cryolite (Na₃AlF₆), lead replacing aluminum, 1/4 substitution; HSE06; calculated largest eigenvalue gap in the neighborhood of the Fermi level 4.193 eV; calculated occupied-unoccupied gap 1.512 eV; total magnetization of the cell 1 μ_B; max. atomic spin moment m_s 0.252 μ_B
Sr₃Ga₃N₅ (P-1, triclinic), neutral strontium-site vacancy (site 3 of 3), 44-atom supercell; TM (remark: doubtful); calculated largest eigenvalue gap in the neighborhood of the Fermi level 1.108 eV
HfSn₂S₃Se₃, lead replacing tin (next to 4 S and 2 Se) in a sheet, 16.7% Pb doping; HISS; calculated largest eigenvalue gap in the neighborhood of the Fermi level 1.399 eV; calculated occupied-unoccupied gap 1.399 eV
V₅Cr₄ (I4/mmm, tetragonal); mBEEF; D(E) averaged from about 0.2 eV below to about 0.2 eV above E_F 0.936 states/eV per atom
ordered KI₀.₇₅Cl₀.₂₅ (Pm-3m, cubic); LDA; bulk modulus 17 GPa
(10-10)-oriented TiFeP surface (P-62m, hexagonal), film 10.2 angstroms in thickness; PBEsol; γ_surf 2.94 J/m²
ordered GeS₁.₅Se₀.₂₅Te₀.₂₅ (R3m, rhombohedral); HSE06; calculated bandgap 0.00 eV
ordered Hf₀.₅Zr₀.₂₅Ti₀.₂₅O₂ (P-42m, tetragonal), neutral oxygen-site vacancy (3-fold site), pure-element reservoirs, 24-atom supercell; PBEsol; formation enthalpy 5.93 eV
Pd3NiZn2 (Cmmm); r²SCAN (remark: doubtful); ΔE_f -0.39 eV atom⁻¹
YRuPO (P4/nmm, tetragonal); PBEsol+DMFT; max. long-lived d moment (PM state) 0.067 μ_B; largest unscreened (instantaneous) d-shell local moment 1.441 μ_B
hexagonal diamond Si (P6₃/mmc, hexagonal), substitutional manganese, 1/72 substitution; SevenNet-0 (machine-learned potential); substitution energy 1.14 eV
BaPtSi3 (I4mm), (100) surface, 11.0 Å film; PET-OMAD-S (machine-learned potential); γ_surf 0.89 J/m²
Ba₂OHI, (100) slab, slab thickness of about 12 Å, surface indexed in the ordered cell; TASK; ionization energy 4.53 eV
MnNi₅Sb (P4/mmm, tetragonal), rhenium replacing manganese, 1/4 substitution; BEEF-vdW; D(E) averaged from about 0.4 eV below to about 0.4 eV above E_F 0.780 states/eV per atom; near-E_F spin polarization 8.95 %; total magnetization of the cell 14.8 μ_B; max. atomic spin moment m_s 3.400 μ_B
Cu₂ZnGeS₂Te₂ (Fmm2, orthorhombic); TPSS; D(E) averaged from about 0.4 eV below to about 0.4 eV above E_F 0.139 states/eV per atom
La₃PdGe₃ (Imm2, orthorhombic), neutral germanium-site vacancy (next to 2 Ge), pure-element reservoirs, 35-atom supercell; HSE06 (remark: doubtful: it includes the strain energy of another functional's geometry); formation enthalpy 2.02 eV
Cu₃PS₂Se₂ (Pmn2₁, orthorhombic), iodine replacing selenium (site 1 of 2), 1/8 substitution; PBEsol+D3(BJ); total magnetization of the cell 0.999 μ_B; max. atomic spin moment m_s 0.233 μ_B
(10-10)-oriented AuNiBi₂ surface (P-3m1, trigonal), film 3.8 angstroms in thickness; PBEsol; calculated bandgap 0.00 eV
tetrataenite (NiFe), gold replacing nickel, 1/16 substitution; PBEsol; D(E) averaged from about 0.4 eV below to about 0.4 eV above E_F 0.792 states/eV per atom; near-E_F spin polarization -29.94 %; total magnetization of the cell 50.88 μ_B; max. atomic spin moment m_s 2.629 μ_B
Li₃AlGa₂O₆ (Cm, monoclinic); PBEsol; mean atomic volume 10.6 A^3/atom
MgSb2F8 (C2/m), sheet, 1 layer; PBEsol+D3(BJ); orientationally averaged effective hole mass (harmonic average) 4.000 mₑ
(010)-oriented Sc₂WBiO₈ surface (Cmmm, orthorhombic), film 3.4 angstroms in thickness; TASK (remark: doubtful); WF 5.47 eV
La2PtSi2 (C2/m), (010) surface, 8.6 Å film; HSE03; calculated bandgap 0.00 eV
HfSnO₄ (I-4m2, tetragonal), neutral oxygen-site vacancy (next to 1 Hf and 2 Sn), pure-element reservoirs, 30-atom supercell; r²SCAN; formation enthalpy 4.83 eV